{"formula": "In-Ga-Zn oxide (amorphous, 4:2:3 metal atomic ratio)", "case": "O atom (bonded to 1 In, 2 Ga and 1 Zn; 2.98 Å from the defect) at interstitial H (charge -1; as H on metal; nearest metals Zn at 1.6 Å, Zn at 2.0 Å, Ga at 2.5 Å, In at 3.2 Å and In at 3.2 Å)", "xc": "r²SCAN", "remark": "such values missed their lab check; a learned potential made the glass; usually not the lowest form at this charge", "NQCC C_Q for ¹⁷O [MHz]": 3.02, "quadrupole asymmetry parameter η": 0.66}
{"formula": "β-Si3N4", "sg": "P6_3/m", "case": "oxygen replacing nitrogen, 3-fold Si-coordinated N site, mean distance 1.73 Å, total magnetic moment 1 μB for q = 0 and 0 μB for q = -1", "xc": "r2SCAN + one-dimensional multiphonon theory with HSE06 coupling", "remark": "one charge is never the lowest (negative U); such values missed their lab check badly, and real capture can be far faster", "σn (direct multiphonon, 300 K, q = 0) [cm²]": 9e-17}